DFT results

crystal; space group; case; theory; remark; result
monoclinic ZrO2; No. 14; As_i migration, q=-1; r²SCAN; -; "migration barrier (within the (1 0 0) plane) 1.74 eV; upper bound on the migration barrier (in all three dimensions) 2.63 eV"
HgCd3Se4; No. 31; Se monovacancy (V_Se), on the 2a site, fractional coordinates 0, 0.83, 0.13; HSE; further charges may be stable; "transition level above valence band (+2/0) 0.87 eV; transition level below conduction band (+2/0) 0.27 eV"
In6WO12; No. 148; O interstitial (O_i); r2SCAN with HSE06 band edges; -; "zero phonon line (electron capture at charge -1) 1.89 eV; relaxation energy (electron capture at charge -1) 1.32 eV; mean phonon energy (electron capture at charge -1) 58 meV; lower bound on the Huang Rhys factor (electron capture at charge -1) 22.7; classical barrier to nonradiative capture (electron capture at charge -1) 0.06 eV"
BaLa2ZnO5; No. 140; K substitutional on Ba (K_Ba); r2SCAN with HSE06 band edges; -; "unpaired electrons (charge +1) 0.00; unpaired electrons (charge 0) 1; unpaired electrons (charge -1) 0.00"
Li2GeO3(010); No. 36; terminated by O over 2 Li, from the bulk band edges; r²SCAN; -; electron affinity 2.57 eV
Li2HfO3; C2/c; C on O's site, site 8f at 0.23 0.42 0.51; r2SCAN with HSE06 band edges; further charges may be stable; "unpaired electrons (charge +4) 0.00; unpaired electrons (charge +2) 2; unpaired electrons (charge 0) 2; unpaired electrons (charge -1) 1; unpaired electrons (charge -2) 0.00"
kyawthuite (BiSbO4); C2/c; Sb vacancy; r2SCAN with HSE06 band edges; -; emission width at 300 K (electron capture at charge -2) 0.60 eV
Tb3Si2S8I(001); No. 15; terminated by Si over S; r²SCAN; 4f levels left out; calculated gap at face 2.85 eV